DFT results

gas-phase reaction TaHF4 → TaHF3 + F
functional: r²SCAN-D4//PBE0-D3(BJ)
ΔH_diss(298 K) of the bond: 593.1 kJ mol⁻¹

clean W(110) surface, surface W atom (bonded to 10 W, and to C and W of the adsorbate; 0.2 Å above the adsorbate-free surface's top heavy atom; one of 3 alike) beside reacted W(CO)6 (split into C5O5W (on W) and CO (on W)), coverage 0.88 × 10¹⁴ cm⁻²
functional: r²SCAN ΔSCF on r²SCAN+rVV10 geometries
remark: its lab check passed, but had no case like this; other products may be lower
BE(W 4f7/2) relative to the Fermi edge with single-line experimental calibration: 31.33 eV
XPS chemical shift of W 4f7/2 from the substrate component: -0.06 eV
ΔBE_initial(W 4f7/2) vs. substrate peak: -0.03 eV
relaxation contribution to the W 4f7/2 chemical shift with respect to the substrate peak: -0.03 eV

clean Ru(0001) vs. amorphous SiO2 with 4.1 OH/nm², initial uptake of tricarbonyl(1,3-cyclohexadiene)ruthenium after the inhibitor bis(dimethylamino)dimethylsilane (100 Pa; a layer with a one-molecule gap in each cell wherever it stays), 10 Pa precursor partial pressure
functional: transition-state theory on optB88-vdW//r²SCAN+rVV10 (no better than guessing on published processes)
remark: r2SCAN+rVV10 missed its lab check on sticking probabilities; first steps on ideal surfaces, not a film's selectivity; one patch of a glass that a learned potential made; the slab has a lower form; this approach missed its lab check on selectivity; uptake on Ru(0001) may be too high; uptake on SiO2 may be too high
log10 of the ratio of the uptake rate on Ru(0001) to that on SiO2 at 350 °C: 9.5

amorphous In-Ga-Zn oxide (In:Ga:Zn = 3:1:2), O atom (bonded to 3 In and 1 Zn; to 2 In and 1 Zn without the defect; 3.13 Å from the defect) at an O vacancy holding one H (charge -1; as H on metal; the missing O was bonded to 3 In and 1 Zn; nearest metals Zn at 1.7 Å, In at 2.1 Å, In at 2.4 Å, In at 2.5 Å and In at 3.5 Å)
functional: r2SCAN
remark: not checked against measurements; a learned potential made the glass; it may ionize in a larger cell; metals trap two of the electrons, and in HSE06 such forms are almost never as stable as charge +1; without the cell's charged background, about 0.2 eV higher per unit of positive charge; with the core hole its sign may differ
O 1s binding energy shift in the initial-state approximation, relative to the O mean in the pristine film: -0.20 eV
ΔEB(O 1s, initial state) with respect to the same site in the defect-free cell: -0.18 eV

GaN, N-on-Ga antisite defect (N_Ga), charge +3, spin 1/2, about Cs symmetry, nucleus: Ga with 4 N at 1.94 to 1.96 Å, 4.73 Å from the atom with the most spin, mean of 2 alike
functional: r²SCAN on HSE06 geometries
remark: the sign means little, as η is near 1
⁶⁹Ga nuclear quadrupole coupling eQV_zz/h: -4.22 MHz

the aqueous cleavage of the Ge-S bond of GeH2(OH)-SGeH3 (a cluster model of GeS2) by water, 3 further explicit waters, in pure water, associative path
functional: r²SCAN-D4/SMD//B3LYP-D4
remark: this method missed its lab check; no saddle was found, so a constrained structure stands in for it
Gibbs free energy of TS2 (Ge–S bond cleavage) relative to the separated reactants at 25 °C: 85.9 kJ mol⁻¹

gas-phase reaction Si(NH2)(NMe2)3 → Si(NH2)(NMe2)2 + NMe2
functional: a collision-limit estimate on ωB97M(2)//PBE0-D3(BJ)
remark: not checked against measurements
log10 of the upper limit to the high-pressure-limit rate constant (s⁻¹) at 200 °C: -25.3
log10 of the upper limit to the high-pressure-limit rate constant (s⁻¹) at 300 °C: -17.2
log10 of the upper limit to the high-pressure-limit rate constant (s⁻¹) at 400 °C: -11.6

polar orthorhombic (Pca21) ZrO2 with Sc on 6.25% of the cation sites and compensating vacancies on 1.56% of the O sites, (001) film at -1% biaxial strain, one quasi-random Zr30Sc2O63 cell, single domain, axis 1 the long one and 3 along the polarization as counted from fluorite
functional: PBEsol
remark: not checked against measurements
d33,eff of a clamped film along the film normal: -2.71 pm/V

amorphous In-Ga-Zn oxide (In:Ga:Zn = 5:1:6), H atom (of a hydroxyl; nearest O at 0.971 and 2.18 Å; its O has Zn at 2.05 Å (which has 4 O), In at 2.10 Å (6 O), In at 2.54 Å (6 O)) at interstitial H (charge +1; as a hydroxyl; nearest metals Zn at 2.2 Å, Zn at 2.5 Å, In at 2.6 Å, In at 2.7 Å and Ga at 2.9 Å)
functional: r2SCAN
remark: such values missed their lab check, which had only other elements; a learned potential made the glass
²H quadrupolar coupling constant (C_Q): 0.283 MHz
asymmetry parameter η of the electric field gradient tensor: 0.01

an adlayer of MeCp on Rh(211), 1.07 nm² cell
functional: rev-vdW-DF2
work function at a coverage of 0.9 per nm²: 4.40 eV
mean Bader partial charge summed over each adsorbate, at 0.9 adsorbates per square nanometer: -0.12 e
work function at a coverage of 1.9 per nm²: 3.94 eV
mean Bader partial charge summed over each adsorbate, at 1.9 adsorbates per square nanometer: -0.20 e
work function at a coverage of 2.8 per nm²: 3.68 eV
mean Bader partial charge summed over each adsorbate, at 2.8 adsorbates per square nanometer: -0.24 e

an isolated pair of neutral Mg and Ru atoms, lowest electronic state found, spin-unrestricted
functional: scalar-relativistic MP2
remark: unlike r2SCAN's
net number of unpaired spins at a separation of 0.25 Å: 0.00
net number of unpaired spins at a separation of 0.3 Å: 0.00
net number of unpaired spins at a separation of 0.7 Å: 4

hydrolysis of the Si–N bond in the silicon nitride cluster model Si(NH2)2F-NH2 by water in aqueous solution, microsolvated by 3 additional waters, in pure water, associative channel
functional: ωB97M-V/C-PCM//B3LYP-D4
remark: this method missed its lab check
relative Gibbs energy of the pre-reactive complex (25 °C, separated reactants as zero): 25.4 kJ mol⁻¹
ΔG‡(TS1) vs. separated reactants (Si–O formation, 25 °C): 46.8 kJ mol⁻¹
relative free energy ΔG of the adduct IM1 at 25 °C (separated reactants taken as zero): 47.0 kJ mol⁻¹
ΔG(TS2, 3 H transfers) vs. separated reactants at 25 °C: 71.3 kJ mol⁻¹
Gibbs free energy of the second intermediate (adduct) relative to the separated reactants at 25 °C: -20.9 kJ mol⁻¹
Gibbs energy ΔG of the Si–N bond-breaking transition state TS3 at 25 °C referenced to infinitely separated reactants: 1.9 kJ mol⁻¹

α-quartz SiO2, As substitutional on O (As_O), total magnetic moment 1 μB for q = +2 and 0 μB for q = +1, metastable configuration at q = +2
functional: HSE06
remark: the spin is unsure; a lower state was found
transition level ε(2+/+) measured from the VBM: 1.01 eV
transition level ε(2+/+) measured down from the CBM: 6.82 eV

Cl at the asymmetric 104° grain boundary (2 -3 5)/(-1 0 -1) in MnP-type NiSi, lowest arrangement found, 3.16 solute atoms per nm²
functional: r²SCAN + Landauer transport
remark: this method missed its lab check on pure metals' clean boundaries; the solute changed the boundary's structure; a lower structure may exist; may not be converged
excess specific resistance relative to the clean boundary: 0.4 fΩ m²
areal resistance: 2.34 fΩ m²
average reflection probability R for electrons incident from the (2 -3 5) grain: 56.8 %
average reflection probability R for electrons incident from the (-1 0 -1) grain: 60.0 %
Landauer G/A: 0.2494 ×10¹⁵ S/m²

Hf2Ni2Sn (P4/mbm), r2SCAN-optimized geometry
functional: LAK
ballistic conductance per unit area across the (001) plane: 0.698 ×10¹⁵ S/m²
ballistic conductance per unit area across the (100) plane: 0.239 ×10¹⁵ S/m²
ballistic conductance per unit area across the (110) plane: 0.232 ×10¹⁵ S/m²
ballistic conductance per unit area across the (101) plane: 0.644 ×10¹⁵ S/m²
ballistic conductance per unit area across the (111) plane: 0.602 ×10¹⁵ S/m²

gas-phase release of a singly charged iodine cation from SiFBrI2⁺ to form SiFBrI
functional: ωB97M-V//ωB97X-D3(BJ)
remark: not checked against measurements
reaction energy for dissociation at 0 K: 3.79 eV

gas-phase reaction BiCl2Br → BiCl2 + Br
functional: CCSD(T)//PBE0-D3(BJ)
remark: not checked against measurements
ΔH_diss(298 K) of the bond: 245.8 kJ mol⁻¹

gas-phase reaction TaCl4(NHMe) → TaCl4 + NHMe
functional: r²SCAN-D4//PBE0-D3(BJ)
remark: not checked against measurements
ΔH_diss(298 K) of the bond: 318.1 kJ mol⁻¹

interstitial O in a stack of amorphous Al2O3 between Pt(111) electrodes, 1.2 Å from the electrode's outer plane at interface 1, 9.9×10¹³ per cm²
functional: PBEsol
remark: one site in one model
ΔN_Bader of the electrode due to the defect (positive for electrons gained): -0.95
oxygen Bader charge: -1.03 e

Mo (Im-3m), Si on Mo's site at the ⟨100⟩ edge dislocation, Burgers vector ⟨100⟩, line along ⟨011⟩, glide plane (011), one defect per 8.9 Å of line
functional: PBEsol
remark: the same calculation in r2SCAN missed its lab check in other metals
binding energy to the dislocation (positive = attractive): 1.76 eV

tetragonal (P42/nmc) ZrO2 with La on 6.25% of the cation sites and W on 3.12% of the cation sites, stress-free, one quasi-random Zr29La2WO64 cell
functional: r²SCAN+rVV10
remark: not checked against measurements
Hill average of the bulk modulus, KH: 188 GPa
modulus of rigidity (Hill average): 66 GPa

F-doped amorphous In-Zn-O (one F_O, In:Zn = 1:2), averaged over sites, Fermi level at EC, chemical potentials from ½F2 and ½O2
functional: HSE06 (relaxed in HSE06)
remark: a learned potential made the glass; not checked against measurements; the sites that gave a value needn't be typical; some sites trap no further electrons; some of its traps are shallow in r2SCAN, and may ionise in a larger cell
formation energy at charge -1: 0.62 eV

InGaZnO4 (amorphous), O atom (bonded to 1 Ga and 2 Zn; 2.55 Å from the defect) at an O vacancy holding two H (charge 0; as two H on metals; the missing O was bonded to 2 In, 1 Ga and 1 Zn; nearest metals In at 2.1 Å, Zn at 2.2 Å, Ga at 2.3 Å, In at 2.6 Å and Zn at 3.0 Å)
functional: r2SCAN
remark: not checked against measurements; a learned potential made the glass; with the core hole its sign may differ
O 1s binding energy shift in the initial-state approximation, relative to the O mean in the pristine film: -0.19 eV
ΔEB(O 1s, initial state) with respect to the same site in the defect-free cell: 0.09 eV

WI⁺ formation from gas-phase WI2 (e⁻ + WI2 → WI⁺ + I + 2e⁻)
functional: r²SCAN-D4//ωB97X-D3(BJ)
remark: not checked against measurements; includes a large, rough spin-orbit shift
reaction threshold energy from thermochemistry at 0 K: 10.84 eV

amorphous oxide of Ga and Zn in the atomic ratio 1:5, O atom (bonded to 1 Ga and 3 Zn; 2.91 Å from the defect) at an O vacancy holding one H (charge +1; as H on metal; the missing O was bonded to 2 Ga and 1 Zn; nearest metals Ga at 1.7 Å, Zn at 1.8 Å, Ga at 3.0 Å, Zn at 3.5 Å and Zn at 3.5 Å)
functional: LAK on r²SCAN geometries
remark: such values missed their lab check; a learned potential made the glass; includes a lasting rearrangement of the glass
¹⁷O quadrupolar coupling constant C_Q: 1.95 MHz

tetragonal (P42/nmc) phase of Hf0.5Zr0.5O2 doped with La on 6.25% of cation sites, with 1.56% of the O sites vacant for charge compensation, σ = 0, single SQS configuration, Hf15Zr15La2O63
functional: LDA
remark: not checked against measurements
shortest pseudocubic lattice parameter: 5.055 angstrom
middle pseudocubic lattice parameter: 5.061 angstrom
longest cell edge in the pseudocubic setting: 5.125 angstrom

hydroxylated m-ZrO2(-111) with 4.5 bridging OH/nm², reaction O-H* + Hf(NMe2)4 → O-Hf(NMe2)3* + HNMe2 (Hf(NMe2)4 = tetrakis(dimethylamido)hafnium) at a full inhibitor layer of ethanol (bound by EtOH + OH* → C2H5O* + H2O; 4.5 per nm²), less one molecule per cell,, surface cell area 1.33 nm², p = 10 Pa
functional: transition-state theory on optB88-vdW//r²SCAN+rVV10
remark: not checked against measurements; with estimated vibrations
log10(net TOF / s⁻¹) at 150 °C, without competing reactions: 4.1
log10(net TOF / s⁻¹) at 250 °C, without competing reactions: 4.0
log10(net TOF / s⁻¹) at 350 °C, without competing reactions: 3.0

α-Al2O3, W substitutional on Al (W_Al), defect conc. 1E20/cm³, zero charge, 3 unpaired e⁻
functional: PBEsol (partly with r²SCAN force constants) + T-matrix and Boltzmann transport
remark: the same calculation in r2SCAN missed its lab check; leaves out scattering by the defect's spin or reorientation
mean phonon-defect scattering rate τ⁻¹ at a frequency of 2 THz: 5.1 ns⁻¹
mean phonon-defect scattering rate τ⁻¹ at a frequency of 3 THz: 66 ns⁻¹
mean phonon-defect scattering rate τ⁻¹ at a frequency of 4 THz: 460 ns⁻¹
mean phonon-defect scattering rate τ⁻¹ at a frequency of 6 THz: 130 ns⁻¹
mean phonon-defect scattering rate τ⁻¹ at a frequency of 8 THz: 110 ns⁻¹
mean phonon-defect scattering rate τ⁻¹ at a frequency of 12 THz: 120 ns⁻¹

trisilylamine adsorbed on Ge(100)-(2×1), with one H on each dimer atom, not dissociated, surface concentration 0.78E14 cm-2
functional: r²SCAN+rVV10
remark: not checked against measurements
adsorption energy, defined as E(adsorbate/surface) − E(surface) − E(free adsorbate): -0.44 eV

the aqueous cleavage of the Si-Si bond of SiH-Si under the dimer of a nine-atom cage cut from Si(100) and capped with H (a cluster model of silicon) by OH⁻, 3 further explicit waters, etchant at 1 mol/L, associative path
functional: ωB97M-V/C-PCM//B3LYP-D4
remark: this method missed its lab check; the change with temperature is unreliable
per-bond log10 TST rate (rate in s⁻¹) for 1 M etchant at T = 80 °C: 4.6

amorphous oxide of In and Zn in the atomic ratio 1:3, Zn atom (bonded to 4 O; 2.99 Å from the defect) at an O vacancy (charge +2; the missing O was bonded to 2 In and 2 Zn; nearest metals Zn at 1.8 Å, Zn at 2.4 Å, In at 2.6 Å, Zn at 2.6 Å and In at 2.7 Å)
functional: r2SCAN
remark: such values missed their lab check; a learned potential made the glass
C_Q(⁶⁷Zn): 18.6 MHz
asymmetry parameter η of the electric field gradient tensor: 0.71

a-In–Ga–Zn–O with cation ratio In:Ga:Zn = 4:2:3, Zn atom (neighbours O at 1.88, 1.90 and 1.98 Å; H at 1.75 Å; nearest metal Ga at 2.98 Å; 1.75 Å from the defect) at an O vacancy holding one H (charge 0; as H on metal; the missing O was bonded to 2 In and 1 Zn; nearest metals In at 1.8 Å, Zn at 2.0 Å, In at 2.2 Å, In at 3.5 Å and Ga at 3.5 Å)
functional: HSE06 on r²SCAN geometries
remark: not checked against measurements; a learned potential made the glass; it may ionize in a larger cell; the isotropic part lacks core polarization; this form is never the stable one in HSE06
⁶⁷Zn isotropic hyperfine parameter A_iso: 24.2 MHz
principal ⁶⁷Zn hyperfine coupling constant of smallest magnitude: 17.0 MHz
principal ⁶⁷Zn HFCC (middle in magnitude): 18.8 MHz
⁶⁷Zn hyperfine tensor eigenvalue of greatest magnitude: 37.0 MHz